crystal	symmetry	theory	average volume per atom [Å3/atom]
Ga5O6	C2/m	DFT (r2SCAN)	11.8